crystal  space group  case  theory  ΔE vs. the undeformed cell [meV per atom]  uniaxial stress (tension positive) [GPa]
Ti2Ag  I4/mmm  +2% uniaxial strain along [100]  MACE-MPA-0 (machine-learned potential)  2.947  2.665
AlBN2  P-4m2  -4.5% uniaxial strain along [100], other dimensions held  PBEsol  32.56  -30.20